Calculated properties

Compound & Space group & Theory & Remark & Result \\
\hline
Ti2CuGa3 & Cm & r²SCAN & - & stiffness matrix element C$_{46}$ -6.2 GPa \\
SrYAgSe3 & P21/m & r²SCAN+rVV10 & - & stiffness matrix element C$_{44}$ 26.0 GPa; stiffness matrix element C$_{55}$ 22.6 GPa; stiffness matrix element C$_{66}$ 40.5 GPa; stiffness matrix element C$_{15}$ -6.5 GPa; stiffness matrix element C$_{25}$ 1.2 GPa; stiffness matrix element C$_{35}$ 1.0 GPa \\
GaSnAsO$_6$ & #163 & r²SCAN & - & stiffness matrix element C$_{11}$ 404 GPa; stiffness matrix element C$_{12}$ 164 GPa; stiffness matrix element C$_{13}$ 142 GPa; stiffness matrix element C$_{33}$ 316 GPa; stiffness matrix element C$_{44}$ 137 GPa; stiffness matrix element C$_{15}$ 17.8 GPa \\
Ba$_2$MnS$_4$ & #62 & r²SCAN+rVV10 & - & stiffness matrix element C$_{11}$ 85.3 GPa; stiffness matrix element C$_{12}$ 32.4 GPa; stiffness matrix element C$_{13}$ 31.4 GPa; stiffness matrix element C$_{22}$ 76.2 GPa; stiffness matrix element C$_{23}$ 22.5 GPa; stiffness matrix element C$_{33}$ 60.6 GPa \\
Co3Sn(PO4)4 & Pm & r²SCAN+U & - & stiffness matrix element C$_{44}$ 53.9 GPa; stiffness matrix element C$_{55}$ 48.9 GPa; stiffness matrix element C$_{66}$ 39.7 GPa; stiffness matrix element C$_{15}$ 0.5 GPa; stiffness matrix element C$_{25}$ 0.0 GPa; stiffness matrix element C$_{35}$ 7.6 GPa \\
BaB$_2$O$_3$(OH)$_2$ & #13 & r²SCAN & - & stiffness matrix element C$_{11}$ 203 GPa; stiffness matrix element C$_{12}$ 50.7 GPa; stiffness matrix element C$_{13}$ 58.0 GPa; stiffness matrix element C$_{22}$ 138 GPa; stiffness matrix element C$_{23}$ 66.2 GPa; stiffness matrix element C$_{33}$ 151 GPa \\
DyCoGe & #62 & r²SCAN & - & stiffness matrix element C$_{11}$ 184 GPa; stiffness matrix element C$_{12}$ 41.2 GPa; stiffness matrix element C$_{13}$ 60.9 GPa; stiffness matrix element C$_{22}$ 206 GPa; stiffness matrix element C$_{23}$ 69.0 GPa; stiffness matrix element C$_{33}$ 129 GPa \\
WMoCr & #156 & r²SCAN & - & stiffness matrix element C$_{11}$ 434 GPa; stiffness matrix element C$_{12}$ 174 GPa; stiffness matrix element C$_{13}$ 191 GPa; stiffness matrix element C$_{33}$ 424 GPa; stiffness matrix element C$_{44}$ 151 GPa; stiffness matrix element C$_{14}$ -26.9 GPa \\
CaCrMnC2 & I-4m2 & r²SCAN & - & stiffness matrix element C$_{11}$ 255 GPa; stiffness matrix element C$_{12}$ 65.4 GPa; stiffness matrix element C$_{13}$ 42.7 GPa; stiffness matrix element C$_{33}$ 165 GPa; stiffness matrix element C$_{44}$ 14.8 GPa; stiffness matrix element C$_{66}$ 137 GPa \\
Nb8In & I4/mmm & r²SCAN & - & stiffness matrix element C$_{11}$ 198 GPa; stiffness matrix element C$_{12}$ 163 GPa; stiffness matrix element C$_{13}$ 129 GPa; stiffness matrix element C$_{33}$ 240 GPa; stiffness matrix element C$_{44}$ 48.5 GPa; stiffness matrix element C$_{66}$ 28.2 GPa \\
ordered Hg$_{0.5}$Cd$_{0.5}$Te$_{0.5}$S$_{0.5}$ & #160 & r²SCAN+rVV10 & - & stiffness matrix element C$_{11}$ 74.0 GPa; stiffness matrix element C$_{12}$ 40.1 GPa; stiffness matrix element C$_{13}$ 36.1 GPa; stiffness matrix element C$_{33}$ 77.7 GPa; stiffness matrix element C$_{44}$ 10.8 GPa; stiffness matrix element C$_{14}$ -6.5 GPa \\
BaIrO$_3$ (barium iridate) & #194 & r²SCAN & elastically unstable & stiffness matrix element C$_{11}$ 126 GPa; stiffness matrix element C$_{12}$ 81.4 GPa; stiffness matrix element C$_{13}$ 44.1 GPa; stiffness matrix element C$_{33}$ 281 GPa; stiffness matrix element C$_{44}$ -7.4 GPa \\
HfNbSn & #139 & r²SCAN & - & stiffness matrix element C$_{11}$ 152 GPa; stiffness matrix element C$_{12}$ 138 GPa; stiffness matrix element C$_{13}$ 98.4 GPa; stiffness matrix element C$_{33}$ 255 GPa; stiffness matrix element C$_{44}$ 40.4 GPa; stiffness matrix element C$_{66}$ 131 GPa \\
TiPd$_3$Au$_4$ & #71 & r²SCAN & - & stiffness matrix element C$_{44}$ 37.9 GPa; stiffness matrix element C$_{55}$ 64.7 GPa; stiffness matrix element C$_{66}$ 83.7 GPa \\
SrAgGa$_2$Ge & #44 & r²SCAN & - & stiffness matrix element C$_{11}$ 103 GPa; stiffness matrix element C$_{12}$ 38.8 GPa; stiffness matrix element C$_{13}$ 39.1 GPa; stiffness matrix element C$_{22}$ 104 GPa; stiffness matrix element C$_{23}$ 36.1 GPa; stiffness matrix element C$_{33}$ 117 GPa \\
SrAs2O4 & C2 & r²SCAN+rVV10 & elastically unstable & stiffness matrix element C$_{11}$ 34.4 GPa; stiffness matrix element C$_{12}$ 11.0 GPa; stiffness matrix element C$_{13}$ 9.6 GPa; stiffness matrix element C$_{22}$ 80.4 GPa; stiffness matrix element C$_{23}$ 11.2 GPa; stiffness matrix element C$_{33}$ 24.4 GPa \\